First-principles data

r2SCAN + a wind-force scattering model gives the jump of one solute Co atom into a neighboring Ru vacancy in Ru [P63/mmc] (2.64 Å jump with fractional vector 0.33, 0.67, 0.5) (remark: this method missed its lab check; rough, as its electronic state may switch along the path; the functionals differ widely; its sign is often wrong in transition metals) an electromigration wind-force coefficient K, Z*_wind × ρ, with j parallel to the jump vector (negative = force in the direction of electron flow) of 145 uOhm cm, an electron-wind coefficient K = Z*_wind ρ for current along c (negative for a push along the electron flow) of 148 uOhm cm and an electromigration wind-force coefficient K, Z*_wind·ρ, current ⊥ c (negative when the force is along the electron flow) of 140 uOhm cm.
RPBE + a wind-force scattering model gives the jump of one matrix aluminum atom into an adjacent vacant aluminum site in Al-Ti compound Al₂Ti [Cmmm] (Al initial site 2b, final site 4j, hop length 2.88 Å, Δr = (0, -0.17, 0.5) in crystal coordinates, a < b setting) (remark: the same calculation in r2SCAN missed its lab check; the scattering model may not suit this case; its sign is often wrong in transition metals) an electromigration wind-force coefficient K, Z*_wind × ρ, with j parallel to the jump vector (negative = force in the direction of electron flow) of -56 uOhm cm.
PBEsol + a wind-force scattering model predicts that the impurity-diffusion jump of one chromium atom into a neighboring silver vacancy in Ag [Fm-3m] (jump vector (0, 0.5, 0.5) in fractional coordinates, jump length 2.9 Å) (remark: the same calculation in r2SCAN missed its lab check) has an electromigration wind-force coefficient K, Z*_wind × ρ, with j parallel to the jump vector (negative = force in the direction of electron flow) of -119 uOhm cm.
LAK + a wind-force scattering model predicts that the jump of one host Si atom into a neighboring Si vacancy in Ni2Si [Pnma] (3.11 Å jump with fractional vector -0.5, 0, 0.27) (remark: the same calculation in r2SCAN missed its lab check; may depend on the cell's size; its sign is often wrong in transition metals) has an electromigration wind-force coefficient K, Z*_wind × ρ, with j parallel to the jump vector (negative = force in the direction of electron flow) of 122 uOhm cm.
RPBE + a wind-force scattering model predicts that the jump of one matrix silicon atom into an adjacent vacant silicon site in Pt₂Si (platinum silicide) [I4/mmm] (jump vector (-0.5, 0.5, -0.5) in fractional coordinates, jump length 4.08 Å) (remark: the same calculation in r2SCAN missed its lab check; the calculated sign isn't robust; its sign is often wrong in transition metals; the jump passes through an intermediate minimum) has an electromigration wind-force coefficient K, Z*_wind × ρ, with j parallel to the jump vector (negative = force in the direction of electron flow) of 12 uOhm cm.
RPBE + a wind-force scattering model predicts that the jump of one solute Pt atom into a neighboring Rh vacancy in Rh [Fm-3m] (2.69 Å jump with fractional vector 0, 0.5, 0.5) (remark: the same calculation in r2SCAN missed its lab check; the calculated sign isn't robust; its sign is often wrong in transition metals) has an electromigration wind-force coefficient K, Z*_wind × ρ, with j parallel to the jump vector (negative = force in the direction of electron flow) of -17 uOhm cm.
LAK + a wind-force scattering model predicts that the jump of one host Pd atom into a neighboring Pd vacancy in Pd2Al3 [P-3m1] (4.3 Å jump with fractional vector 0.33, 0.67, 0.69) (remark: the same calculation in r2SCAN missed its lab check; its sign is often wrong in transition metals; the jump passes through an intermediate minimum) has an electromigration wind-force coefficient K, Z*_wind × ρ, with j parallel to the jump vector (negative = force in the direction of electron flow) of -233 uOhm cm.
LAK + a wind-force scattering model gives the jump of one matrix silicon atom into an adjacent vacant silicon site in TiSi₂ (titanium silicide) [Cmcm] (3.15 Å hop, Δr = (0, -0.19, 0.5) in fractional coordinates, Si 4c site (NN Si, 2.38 Å) → Si 4c site (NN Si, 2.51 Å)) (remark: the same calculation in r2SCAN missed its lab check; the scattering model may not suit this case; the calculated sign isn't robust; its sign is often wrong in transition metals) an electromigration wind-force coefficient K, Z*_wind × ρ, with j parallel to the jump vector (negative = force in the direction of electron flow) of -17 uOhm cm.
RPBE + a wind-force scattering model gives the jump of one host Ta atom into a neighboring Ta vacancy in Al3Ta [I4/mmm] (3.84 Å jump with fractional vector 0, -1, 0, D022 structure) (remark: the same calculation in r2SCAN missed its lab check; the scattering model may not suit this case; may be far off, as the crystal has few carriers; another atom leaves its site on the way; its sign is often wrong in transition metals) an electromigration wind-force coefficient K, Z*_wind × ρ, with j parallel to the jump vector (negative = force in the direction of electron flow) of -592 uOhm cm.
PBEsol + a wind-force scattering model predicts that the impurity-diffusion jump of one chromium atom into a neighboring copper vacancy in Cu [Fm-3m] (jump vector (0, 0.5, 0.5) in fractional coordinates, jump length 2.53 Å) (remark: the same calculation in r2SCAN missed its lab check) has an electromigration wind-force coefficient K, Z*_wind × ρ, with j parallel to the jump vector (negative = force in the direction of electron flow) of -175 uOhm cm.
LAK + a wind-force scattering model gives the impurity-diffusion jump of one rhenium atom into a neighboring tantalum vacancy in Ta [Im-3m] (jump vector (0.5, 0.5, 0.5) in fractional coordinates, jump length 2.86 Å) (remark: the same calculation in r2SCAN missed its lab check; its sign is often wrong in transition metals) an electromigration wind-force coefficient K, Z*_wind × ρ, with j parallel to the jump vector (negative = force in the direction of electron flow) of 71 uOhm cm.
PBEsol + a wind-force scattering model gives the jump of one host Ta atom into a neighboring Ta vacancy in TaSi2 [P6222] (3.24 Å jump with fractional vector 0.5, 0, -0.33) (remark: the same calculation in r2SCAN missed its lab check; its sign is often wrong in transition metals) an electromigration wind-force coefficient K, Z*_wind × ρ, with j parallel to the jump vector (negative = force in the direction of electron flow) of -400 uOhm cm.
r2SCAN + a wind-force scattering model predicts that the impurity-diffusion jump of one vanadium atom into a neighboring gold vacancy in Au [Fm-3m] (jump vector (0, 0.5, 0.5) in fractional coordinates, jump length 2.92 Å) (remark: this method missed its lab check; rough, as its electronic state may switch along the path; two electronic states nearly tie, and the other would give another value; the functionals differ widely; not relaxed in its magnetic state) has an electromigration wind-force coefficient K, Z*_wind × ρ, with j parallel to the jump vector (negative = force in the direction of electron flow) of -132 uOhm cm.
r2SCAN + a wind-force scattering model gives the impurity-diffusion jump of one nickel atom into a neighboring aluminum vacancy in Al [Fm-3m] (jump vector (0, 0.5, 0.5) in fractional coordinates, jump length 2.83 Å) (remark: this method missed its lab check) an electromigration wind-force coefficient K, Z*_wind × ρ, with j parallel to the jump vector (negative = force in the direction of electron flow) of -264 uOhm cm.
PBEsol + a wind-force scattering model gives the jump of one host Al atom into a neighboring Al vacancy in Al3Zr [I4/mmm] (2.83 Å jump with fractional vector -0.5, -0.5, 0, from the 4d Al site to an equivalent one, D023 structure) (remark: the same calculation in r2SCAN missed its lab check; its sign is often wrong in transition metals) an electromigration wind-force coefficient K, Z*_wind × ρ, with j parallel to the jump vector (negative = force in the direction of electron flow) of -47 uOhm cm.
RPBE + a wind-force scattering model gives the jump of one solute Sb atom into a neighboring Mo vacancy in Mo [Im-3m] (2.73 Å jump with fractional vector 0.5, 0.5, 0.5) (remark: the same calculation in r2SCAN missed its lab check; its sign is often wrong in transition metals) an electromigration wind-force coefficient K, Z*_wind × ρ, with j parallel to the jump vector (negative = force in the direction of electron flow) of 78 uOhm cm.
LAK + a wind-force scattering model predicts that the jump of one matrix aluminum atom into an adjacent vacant aluminum site in Sc-Al compound ScAl [Pm-3m] (jump vector (1, 0, 0) in fractional coordinates, jump length 3.37 Å) (remark: the same calculation in r2SCAN missed its lab check; the scattering model may not suit this case; may depend on the cell's size; the crystal distorts easily, so it may depend on the cell; its sign is often wrong in transition metals) has an electromigration wind-force coefficient K, Z*_wind × ρ, with j parallel to the jump vector (negative = force in the direction of electron flow) of 141 uOhm cm.
LAK + a wind-force scattering model gives the jump of one matrix tungsten atom into an adjacent vacant tungsten site in W₅Si₃ (tungsten silicide) [I4/mcm] (2.87 Å hop between equivalent W 16k sites, jump vector (0.15, 0, -0.5) in fractional coordinates) (remark: the same calculation in r2SCAN missed its lab check; its sign is often wrong in transition metals) an electromigration wind-force coefficient K, Z*_wind × ρ, with j parallel to the jump vector (negative = force in the direction of electron flow) of -262 uOhm cm.
LAK + a wind-force scattering model predicts that the jump of one matrix lithium atom into an adjacent vacant lithium site in Al-Li compound Al₃Li [Pm-3m] (jump vector (1, 0, 0) in fractional coordinates, jump length 4 Å) (remark: the same calculation in r2SCAN missed its lab check; the calculated sign isn't robust) has an electromigration wind-force coefficient K, Z*_wind × ρ, with j parallel to the jump vector (negative = force in the direction of electron flow) of -16 uOhm cm.
LAK + a wind-force scattering model gives the jump of one solute Al atom into a neighboring W vacancy in W [Im-3m] (2.74 Å jump with fractional vector 0.5, 0.5, 0.5) (remark: the same calculation in r2SCAN missed its lab check; the calculated sign isn't robust; its sign is often wrong in transition metals) an electromigration wind-force coefficient K, Z*_wind × ρ, with j parallel to the jump vector (negative = force in the direction of electron flow) of 15 uOhm cm.
PBEsol + a wind-force scattering model gives the jump of one matrix copper atom into an adjacent vacant copper site in Cu-Al compound CuAl [C2/m] (Cu(2a) → Cu(4i) jump, d = 2.54 Å, fractional displacement (0.11, 0, -0.23), 4i site with nearest neighbor Al at 2.49 Å, β = 125°) (remark: the same calculation in r2SCAN missed its lab check) an electromigration wind-force coefficient K, Z*_wind × ρ, with j parallel to the jump vector (negative = force in the direction of electron flow) of -109 uOhm cm.
LAK + a wind-force scattering model predicts that the jump of one matrix aluminum atom into an adjacent vacant aluminum site in Al-Ca compound Al₂Ca [Fd-3m] (jump vector (0, 0.25, 0.25) in fractional coordinates, jump length 2.82 Å) (remark: the same calculation in r2SCAN missed its lab check) has an electromigration wind-force coefficient K, Z*_wind × ρ, with j parallel to the jump vector (negative = force in the direction of electron flow) of -354 uOhm cm.
PBEsol + a wind-force scattering model gives the jump of one matrix zirconium atom into an adjacent vacant zirconium site in Zr-Al compound ZrAl [Cmcm] (jump vector (1, 0, 0) in fractional coordinates, jump length 3.37 Å) (remark: the same calculation in r2SCAN missed its lab check; the calculated sign isn't robust; its sign is often wrong in transition metals) an electromigration wind-force coefficient K, Z*_wind × ρ, with j parallel to the jump vector (negative = force in the direction of electron flow) of 2 uOhm cm.
RPBE + a wind-force scattering model gives the impurity-diffusion jump of one tin atom into a neighboring niobium vacancy in Nb [Im-3m] (jump vector (0.5, 0.5, 0.5) in fractional coordinates, jump length 2.86 Å) (remark: the same calculation in r2SCAN missed its lab check; its sign is often wrong in transition metals) an electromigration wind-force coefficient K, Z*_wind × ρ, with j parallel to the jump vector (negative = force in the direction of electron flow) of 87 uOhm cm.
RPBE + a wind-force scattering model predicts that the jump of one matrix tantalum atom into an adjacent vacant tantalum site in Ta₂Si (tantalum silicide) [I4/mcm] (jump vector (0.33, -0.33, 0) in fractional coordinates, jump length 2.85 Å) (remark: the same calculation in r2SCAN missed its lab check; its sign is often wrong in transition metals) has an electromigration wind-force coefficient K, Z*_wind × ρ, with j parallel to the jump vector (negative = force in the direction of electron flow) of 236 uOhm cm.
LAK + a wind-force scattering model gives the jump of one matrix aluminum atom into an adjacent vacant aluminum site in Al-Mo compound Al₅Mo [R-3c] (2.71 Å hop from the 12c to the 18e Wyckoff position of Al, displacement (0.34, 0, 0.08) in fractional coordinates) (remark: the same calculation in r2SCAN missed its lab check; the calculated sign isn't robust; its sign is often wrong in transition metals) an electromigration wind-force coefficient K, Z*_wind × ρ, with j parallel to the jump vector (negative = force in the direction of electron flow) of -17 uOhm cm.
LAK + a wind-force scattering model gives the jump of one matrix rhodium atom into an adjacent vacant rhodium site in Rh₂Si (rhodium silicide) [Pnma] (migration path of length 2.8 Å and fractional vector [-0.37, 0, 0.27], initial site Rh 4c with closest neighbor Si at 2.47 Å, final site Rh 4c with closest neighbor Si at 2.39 Å) (remark: the same calculation in r2SCAN missed its lab check; its sign is often wrong in transition metals) an electromigration wind-force coefficient K, Z*_wind × ρ, with j parallel to the jump vector (negative = force in the direction of electron flow) of -133 uOhm cm.
PBEsol + a wind-force scattering model gives the jump of one matrix nickel atom into an adjacent vacant nickel site in Ni-Al compound Ni₂Al₃ [P-3m1] (jump vector (0.33, 0.67, -0.29) in fractional coordinates, jump length 2.72 Å) (remark: the same calculation in r2SCAN missed its lab check; its sign is often wrong in transition metals) an electromigration wind-force coefficient K, Z*_wind × ρ, with j parallel to the jump vector (negative = force in the direction of electron flow) of -344 uOhm cm.
PBEsol + a wind-force scattering model gives the jump of one host Si atom into a neighboring Si vacancy in RhSi [Pnma] (2.66 Å jump with fractional vector -0.37, -0.5, 0.11) (remark: the same calculation in r2SCAN missed its lab check; may be far off, as the crystal has few carriers; its sign is often wrong in transition metals) an electromigration wind-force coefficient K, Z*_wind × ρ, with j parallel to the jump vector (negative = force in the direction of electron flow) of -172 uOhm cm.
RPBE + a wind-force scattering model gives the impurity-diffusion jump of one gallium atom into a neighboring iridium vacancy in Ir [Fm-3m] (jump vector (0, 0.5, 0.5) in fractional coordinates, jump length 2.72 Å) (remark: the same calculation in r2SCAN missed its lab check; its sign is often wrong in transition metals) an electromigration wind-force coefficient K, Z*_wind × ρ, with j parallel to the jump vector (negative = force in the direction of electron flow) of 42 uOhm cm.
r2SCAN + a wind-force scattering model gives the jump of one host Al atom into a neighboring Al vacancy in Al6Re [Cmcm] (2.66 Å jump with fractional vector 0.35, 0, 0, from the 8e Al site to an equivalent one) (remark: this method missed its lab check; its sign is often wrong in transition metals) an electromigration wind-force coefficient K, Z*_wind × ρ, with j parallel to the jump vector (negative = force in the direction of electron flow) of 57 uOhm cm.
r2SCAN + a wind-force scattering model gives the jump of one matrix silicon atom into an adjacent vacant silicon site in Mo₅Si₃ (molybdenum silicide) [I4/mcm] (diffusion step between symmetry-related 8h Si positions 3.33 Å apart, shift of 0.17, -0.17, -0.5 in fractions of a, b, c) (remark: this method missed its lab check; the calculated sign isn't robust; its sign is often wrong in transition metals) an electromigration wind-force coefficient K, Z*_wind × ρ, with j parallel to the jump vector (negative = force in the direction of electron flow) of -18 uOhm cm, an electron-wind coefficient K = Z*_wind ρ for current along c (negative for a push along the electron flow) of 55 uOhm cm and an electromigration wind-force coefficient K, Z*_wind·ρ, current ⊥ c (negative when the force is along the electron flow) of -104 uOhm cm.